DFT results

Calculations on a CuInP2S6-type monolayer of CuBiP2Se6 in its polar form (the polar form is taken with its dipole pointing up, doped by two symmetric gates, carriers at 300 K, atoms held fixed, steps are vacuum above minus below, each extrapolated to the plane midway between the outermost atoms) with DFT-PBEsol (remark: not checked against measurements) yield an electrostatic potential jump at a sheet hole density of 10×10¹³ cm⁻² of 308.9 mV, an electrostatic potential jump at a sheet hole density of 3×10¹³ cm⁻² of 322.6 mV, an electrostatic potential jump at a sheet hole density of 1×10¹³ cm⁻² of 324.4 mV, a potential step at charge neutrality of 324.5 mV, a Δφ (1×10¹³ electrons/cm²) of 313.2 mV and a Δφ (3×10¹³ electrons/cm²) of 300.0 mV.